the elementary step cyclo[CCH2CH2CHCH(O)CH2CH2CH]* → cyclo[CCCH2CH2CH(O)CHCH2CH2]* + H* on the Ir(211) surface was studied in harmonic transition-state theory on RPBE//rev-vdW-DF2, where its log10 k_fwd (s⁻¹) at 200 °C equals 10.3, its log10 k_fwd (s⁻¹) at 300 °C equals 10.8, its log10 k_fwd (s⁻¹) at 400 °C equals 11.1 and its log10 of the backward rate constant in site⁻¹ s⁻¹ at 300 °C and unit coverages equals 6.4.

Within r²SCAN, monoclinic ZrO2, space group P21/c, anion-doped with nitrogen (3.12% of anion sites) and containing 1.56% compensating oxygen vacancies (coherent with the polar phase's (111) plane at 0% biaxial strain, in its own energetically preferred orientation, Zr32O61N2 simulation cell) (remark: not checked against measurements; the monoclinic phase is strongly distorted) is found to have a calculated band gap (counting any defect levels) of 3.71 eV.

CoAs2 (Pnnm) (r2SCAN structure, axes c < a < b) was studied in LAK + Boltzmann transport with a constant mean free path (remark: the same calculation in r2SCAN missed its lab check; a component's sign depends on the scattering that is assumed; so anisotropic that a polycrystal's value can lie far from the mean), where its initial slope dρ_H/dB of the ordinary Hall resistivity for B ∥ a at 295 K (negative if electron-like) equals 0.290 ×10⁻¹⁰ m³/C, its low-field Hall coefficient R_0 for H ∥ b at T = 295 K equals 0.113 ×10⁻¹⁰ m³/C, its low-field ordinary R_H (295 K, H ∥ c) equals -2.74 ×10⁻¹⁰ m³/C and its directional mean of the ordinary Hall coefficient for ω_cτ ≪ 1 at 295 K (R_H < 0 for electrons) equals -0.778 ×10⁻¹⁰ m³/C.

Within r2SCAN+rVV10, initially bare cubic TaN(100), after replacing 7.8 N per nm² by O (simulation cell with a 0.77 nm² cross-section parallel to the surface) (remark: a rebuilt layer, which a real surface needn't reach; the starting surface has a lower form) is found to have a work function (WF) of 5.30 eV and a work-function difference, modified minus unmodified surface of 2.18 eV.

Within RPBE, Ge on Al's site in L12 Al3Sc (Pm-3m) (remark: not checked against measurements) is found to have a lowest principal elastic dipole moment (positive sign: defect expands the lattice) of -0.4 eV, an intermediate principal elastic dipole component (sign convention: positive = expansive) of -0.4 eV and a highest principal component of the elastic dipole tensor, P_max (positive for expansion of the host) of 1.1 eV.

Within DD-r2SCAN, a Zn atom occupying a Zr lattice site (ZnZr) in monoclinic zirconia (most stable configuration of each charge state) (remark: not checked against measurements) is found to have a lowest principal value of the defect elastic dipole, q = -2, Fermi energy at the valence-band maximum (expansion positive) of -2.2 eV, an intermediate principal value of the elastic dipole tensor (positive = expansive) for charge state -2, Fermi level at the VBM of 0.3 eV and a maximum principal elastic dipole, charge -2, E_F − E_VBM = 0 (positive for expansion) of 7.9 eV.

Within ωB97M-V//r2SCAN+rVV10 with a CCSD(T) cluster correction, the etch step (*Si)2(*SiH)SiH + HF(g) → (*Si)2(*SiH)SiF + H2(g) (HF replacing H) on Si(100)-(2×1):H with one H on each dimer atom (simulation cell with a 1.18 nm² cross-section parallel to the surface) (remark: r2SCAN+rVV10 missed its lab check on barriers) is found to have an energy barrier from the adsorbed state of 1.63 eV, a transition-state energy vs. reactants at infinite separation of 1.45 eV, a reverse barrier from the adsorbed products of 2.43 eV and a max_(i<j) (E_j − E_i) along the reaction path, including desorption of 1.63 eV.

Within r²SCAN, an O atom (bonded to 1 In and 2 Ga; 3.97 Å from the defect) at interstitial H (charge +1; as a hydroxyl; nearest metals Ga at 2.4 Å, In at 2.5 Å, In at 2.7 Å, In at 2.9 Å and In at 3.0 Å) in amorphous InGaZnO4 (remark: not checked against measurements; a learned potential made the glass; without the cell's charged background, about 0.2 eV higher per unit of positive charge; with the core hole its sign may differ) is found to have an initial-state ΔBE(O 1s) vs. the O mean in the defect-free film of -0.17 eV and an O 1s binding energy shift without final-state effects, relative to the same atom in the absence of the defect of -0.01 eV.

a single C atom adsorbed on a suspended 2H-MoS2 monolayer was studied in HSE (remark: the same atoms are lower as another defect; such sites, shapes and spins missed their lab check), where its net spin magnetic moment (q = +2) equals 0.0 μB, its d_NN(C–S), q = +2 equals 1.80 Å, its z(C) − z(outer atomic plane), charge state q = +2 equals 0.31 Å, its Bader (QTAIM) charge of the C atom, q = +2 equals -0.55 e, its net spin magnetic moment (q = +1) equals 1 μB and its d_NN(C–S), q = +1 equals 1.77 Å.

Within LC-ωPBE-D3(BJ)/SMD//B3LYP-D4 with no outer waters, the aqueous conversion of [VO2Cl(H2O)3] (distorted octahedral, singlet) to [VOCl(OH)2] (tetrahedral, singlet) (mass-balanced with liquid-phase water) (remark: not checked against measurements) is found to have a ΔG⦵ at 25 °C of -27.3 kJ/mol.

Within r2SCAN on PBEsol geometries, substitutional Re solute on the Ru site at the core of a basal-slip ⟨a⟩ edge dislocation in hexagonal ruthenium (P6_3/mmc) (dislocation with 1/3⟨11-20⟩ Burgers vector on the (0001) slip plane, line parallel to ⟨1-100⟩, supercell length 9.3 Å per defect along the line) (remark: this method missed its lab check in other metals) is found to have a defect–dislocation binding energy, positive for attraction of 0.14 eV.

Within LAK on r2SCAN geometries, an O atom (bonded to 4 Zn; 3.41 Å from the defect) at an O vacancy (charge +2; the missing O was bonded to 1 In, 2 Ga and 1 Zn; nearest metals In at 2.2 Å, Ga at 2.2 Å, Ga at 2.4 Å, Zn at 3.1 Å and Ga at 3.2 Å) in amorphous In-Ga-Zn oxide (In:Ga:Zn = 4:2:3) (remark: such values missed their lab check; a learned potential made the glass; the structure isn't a minimum in HSE06) is found to have a C_Q(¹⁷O) of -2.11 MHz.

Within transition-state theory on HSE06-D3(BJ)//r2SCAN+rVV10, benzenethiol adsorbed on amorphous Al2O3 with 7.2 OH per nm² (1.11 nm² cell, gas at 10 Pa) (remark: not checked against measurements; one patch of a glass that a learned potential made; the slab has a lower form) is found to have a log10(equilibrium coverage) of the molecularly adsorbed species at 250 °C, as a fraction of sites and with reactions neglected of -2.7.

Within r²SCAN, antipolar o-ZrO2 (Pbca) with Ti substituted at 6.25% of the cation sites (epitaxially strained to the (001) plane of the polar phase at 0% biaxial strain, in its own lowest-energy orientation, single Zr30Ti2O64 SQS) (remark: not checked against measurements) is found to have a pseudocubic short-axis length of 5.019 Å, an intermediate edge length of the pseudocubic cell of 5.053 Å and a long-axis lattice parameter of the pseudocubic cell of 5.288 Å.

A C atom (in a molecule with no bond to the surface; bonded to 3 H and Si; one of 3 alike) of intact adsorbed SiMe3(OEt) on a-SiO2 (4.1 OH/nm²) (surface concentration Γ = 0.69 nm⁻²) was studied in r2SCAN on r2SCAN+rVV10 geometries (remark: one small patch, and a learned potential made the glass; the surface is metastable, as it has a lower form), where its ground-state q_Bader(C) equals -0.77 e, its atoms-in-molecules (AIM) charge on C with the core vacancy present and its charge counted equals -1.40 e, its adsorbate's uptake of Bader electrons in response to core ionisation (overstates the charge transfer) equals 0.05 and its range of initial-state C 1s core-level shifts among like atoms (max − min) equals 0.19 eV.

Within r2SCAN-D4//ωB97X-D3(BJ), the gas-phase electron-impact dissociative ionization e + SnHCl2 → SnCl2⁺ + H + 2e (remark: not checked against measurements) is found to have a thermochemical onset at 0 K of 10.95 eV.